Simulation summary

[harmonic transition-state theory on r2SCAN+rVV10//rev-vdW-DF2] bond-breaking step MoCl5* → MoCl4* + Cl* on aluminum-precovered molybdenum (321), 5.4 Al nm⁻², in-plane cell area 1.11 nm² (remark: the same calculation in rev-vdW-DF2 missed its lab check on clean surfaces' barriers; may be too fast, as any rise to the separated fragments isn't counted): log10 of the reactive sticking coefficient at 300 °C = 0.0
[harmonic transition-state theory on RPBE//rev-vdW-DF2] CH3CH(CH3)OH* → CH3CH(CH2)OH* + H* step on the (0001) facet of Ru precovered with 0.6 p-cymene per nm², 1.59 nm² cell, cymene: p-cymene (remark: any barrier to entering the layer is left out; may be too fast, as any rise to the separated fragments isn't counted): log10 of the reactive uptake coefficient at 300 °C, excluding site blocking by the layer = -13.4
[harmonic transition-state theory on optB88-vdW//rev-vdW-DF2] the reaction (CH3)2NNH2* → CH3N(CH2)NH2* + H* on Ir(111) precovered with 1.9 (EtCp) per nm², 1.61 nm² cell (remark: the same calculation in rev-vdW-DF2 missed its lab check on clean surfaces' barriers; any barrier to entering the layer is left out; may be too fast, as any rise to the separated fragments isn't counted): log10 of the reactive uptake coefficient at 300 °C, excluding site blocking by the layer = -0.3
[harmonic transition-state theory on RPBE//rev-vdW-DF2] HCOOH* → HCOO* + H*, Rh(111), 2.5 Me-amd nm⁻² precoverage, 1.57 nm² cell, Me-amd: N,N'-dimethylacetamidinate (remark: any barrier to entering the layer is left out): log10 of the reactive uptake coefficient at 300 °C, excluding site blocking by the layer = -7.4